Simulation summary

Calculations on K$_{2}$HfO$_{3}$ [P6$_{3}$/mcm, hexagonal] with DFT-r2SCAN yield an atomic volume of 16.1 Å³ per atom.

Calculations on Ho$_{2}$Pd$_{3}$Sb$_{2}$ [P$\bar{4}$m2, tetragonal] with DFT-r2SCAN (remark: 4f moments left out) yield a net magnetization of 0.00 Bohr magnetons per atom.

With DFT-r2SCAN, we obtain for YPtCd$_{2}$ [Cmcm, orthorhombic] an atomic volume of 21.7 Å³ per atom.

Calculations on RbCuMgS$_{2}$ [I$\bar{4}$m2, tetragonal] with DFT-r2SCAN yield a mass per unit volume of 3.55 g cm⁻³, a formation energy ΔE$_{cp}$ relative to the most competing phases of 4 meV/atom and an atomisation energy per atom of 3.65 eV/atom.

Calculations on TlSr$_{2}$MnO$_{5}$ [P4/mmm, tetragonal] with r2SCAN+U yield an E$_{f}$ of -2.28 eV/atom.

Calculations on CaHfN2 [R-3m] with DFT-PBE yield a mass per unit volume of 7.77 g cm⁻³ and an atomisation energy per atom of 6.27 eV/atom.

Calculations on Zr2SnO2Se4 [R-3m] with r2SCAN+rVV10 yield an atomic volume of 20.7 Å³ per atom.

With r2SCAN+U, we obtain for K2AgMnBr6 [P21/c] a largest atomic magnetic moment of 4.32 Bohr magnetons, a μ$_{0M}$ of 0.16 T, an absolute DOS spin polarization at E$_{F}$ of 100 % and a magnetic energy difference ΔE = E$_{other}$ − E$_{FM}$ (lowest-energy other order) of 62.9 meV per magnetic atom.